| formula | space group | system | method | net spin on the atom (in its Voronoi cell) [electrons] |
|---|---|---|---|---|
| diamond cubic Si | Fd-3m, no. 227 | Au_Si–H_i, charge -1, spin 1/2, about C1 symmetry, nucleus: Si with 3 Si at 2.32 to 2.35 Å, 1 Au at 2.45 Å and 1 H at 2.62 Å, with the most spin | PBEsol on HSE06 geometries | 0.162 |